Calculated properties

[hybrid DFT (HSE06)] ferroelectric orthorhombic HfO₂, Zr atom occupying a Hf lattice site paired with an Y atom occupying a Hf lattice site, charge 0, spin 1/2, about C1 symmetry, nucleus: Hf with 7 O at 2.08 to 2.21 Å, 2.13 Å from the atom with the most spin (remark: the electron may be partly the host's own; the isotropic part lacks core polarization): ¹⁷⁷Hf A-tensor eigenvalue of smallest magnitude = -15.8 MHz, ¹⁷⁷Hf HFC principal value A_ii (second largest in magnitude) = -16.1 MHz, ¹⁷⁷Hf A-tensor eigenvalue of largest magnitude = -17.6 MHz